| Formula | Symmetry | Case | Theory | Remark | Result |
|---|---|---|---|---|---|
| ScF$_3$(100) surface at its five-coordinated site | - | reaction Sc* + 3 F* + 2 PMe3(g) → Sc vacancy + ScF3(PMe3)2(g) at a top Sc atom (originally bonded to 5 F), in-plane supercell area: 1.62 nm2 | ωB97M-V//r²SCAN+rVV10 | not checked against measurements; the vacancy's form may be peculiar to r2SCAN+rVV10 | ΔE$_{rxn}$ per atom removed (overall reaction) 3.34 eV |
| reaction CH$_2$CHCH* + O* → CH$_2$CHC* + OH* on the Ir(211) surface | - | - | r²SCAN+rVV10//rev-vdW-DF2 | not checked against measurements | reaction energy with each species adsorbed separately -0.09 eV |
| freestanding ($\bar{2}$01)-oriented film of θ-phase Al$_2$O$_3$ (C2/m, 8 cation layers thick) | - | indexing cell: 11.8 × 2.9 × 5.6 Å, adsorbates: none | r²SCAN+rVV10 | not checked against measurements | surface energy σ (mean of both faces) 1.64 J m⁻²; energy relative to the bulk α (corundum, R-3c) phase 339.2 meV per cation; energy of the crystal that it was cut from relative to the bulk α (corundum, R-3c) phase 76.9 meV per cation; abs(E$_{vac}$(top face) − E$_{vac}$(bottom face)) 0.00 eV |
| monoclinic HfO$_2$(010) slab contacted on both sides by TiN(001) | - | Ti atom (bonded to 5 N at 2.05 to 2.15 Å and 1 O at 2.16 Å; bonded to the added O; in the electrode's outer plane) at interstitial O (2.1 Å into the monoclinic HfO2(010) from the electrode's outer plane) in a stack | PBEsol ΔSCF on r²SCAN geometries | atoms' shifts narrowly missed their lab check; one small model of the interface; the stack has a lower, rebuilt form; includes a wider rearrangement of the stack; atoms move off their sites | XPS binding-energy shift of Ti 2p from the same atom's defect-free value -0.02 eV; initial-state part of the defect-induced Ti 2p BE shift (same atom, with vs. without the defect) -0.03 eV; screening part of the defect-induced Ti 2p core-level shift (same atom, with vs. without the defect) 0.01 eV |
| C15 Al$_2$Sc | - | orientation-averaged, single crystal, diffuse surface scattering (p = 0) | PBEsol + a Boltzmann size-effect model | not checked against measurements; its bulk resistivity comes from a calculation that missed its lab check | 295 K resistivity of a square nanowire, 5 nm × 5 nm cross-section 46.2 μΩ·cm; 295 K resistivity of a square nanowire, 10 nm × 10 nm cross-section 32.0 μΩ·cm; 295 K resistivity of a square nanowire, 20 nm × 20 nm cross-section 24.9 μΩ·cm; 295 K resistivity of a square nanowire, 50 nm × 50 nm cross-section 20.9 μΩ·cm |
| the asymmetric 64° grain boundary (-1 -3 5)/(-2 0 1) in MnP-type NiSi | - | - | DFT (r2SCAN) | - | largest interstitial site radius, center to nearest nucleus 2.14 Å |
| gaseous MoF4(OH) | - | name: tetrafluoro(hydroxo)molybdenum | B2GP-PLYP-D3(BJ)//ωB97X-D3(BJ) | not checked against measurements; a structure keeps a stray imaginary mode | adiabatic IE 9.43 eV |
| Si(100)-(2×1):H with one H bonded to each Si of every dimer | - | band of the symmetric Mo-Cl stretch of Cl bonded to Mo (mixed with the motion of the slab's own bonds; one mode per cell) at the reacting site after the step Si-H* + MoCl5 → Si-MoCl4* + HCl, slab model with a cell area of 1.2 nm² | r²SCAN+rVV10 | the product may have lower forms; less sure, as it couples to atoms that were held | harmonic wavenumber 378 1/cm; ω$_{harm}$ (D in place of H) 376 1/cm |
| intermetallic Al$_4$Ca | I4/mmm, tetragonal | antisite Ca on the Al sublattice (Ca$_{Al}$), site point group 4mm, Wyckoff multiplicity 4 | r²SCAN + dilute-defect thermodynamics | not checked against measurements | effective formation energy at 300 °C in the stoichiometric crystal 3.47 eV; effective formation energy at 300 °C with 0.2 at.% excess Al 4.44 eV; effective formation energy at 300 °C with 0.2 at.% excess Ca 0.63 eV |
| oxidation of the Si–Si bond in the silicon cluster model SiH$_2$(OH)–SiH$_2$F by aqueous peracetic acid | - | explicit solvation by 3 extra waters, 1 molar etchant, oxidation in more than one elementary step | LC-ωPBE-D3(BJ)/SMD//B3LYP-D4 | this method missed its lab check; in ωB97M-V/SMD it lies below a neighboring minimum, so is no barrier from that side | ΔG$_{TS1}$ referenced to the separate reactants (Si–O bond making and H transfer, T = 25 °C) 22.5 kJ mol⁻¹ |
| N at the asymmetric 35.4° grain boundary (1 -4 1)/(-11 -4 5) (Σ27) in L12 Al3Sc | - | lowest-energy configuration from the search, coverage 1.88 nm⁻² | r²SCAN + Landauer transport | this method missed its lab check on pure metals' clean boundaries; the solute changed the boundary's structure; a lower structure may exist | increase in resistance-area product over the clean boundary 0.118 fΩ m²; resistance-area product 1.88 fΩ m²; mean electron reflectance with the (1 $\bar{4}$ 1) grain as the incident side 52.4 %; mean electron reflectance with the ($\bar{1}$1 $\bar{4}$ 5) grain as the incident side 51.3 %; conductance per area from the Landauer formula 0.2750 ×10¹⁵ S/m² |
| B2 YIn | Pm$\bar{3}$m, cubic | r2SCAN-relaxed structure | LAK | - | product of bulk resistivity and electron mean free path, ρ₀λ, for constant mean free path 24.5 ×10⁻¹⁶ Ω m² |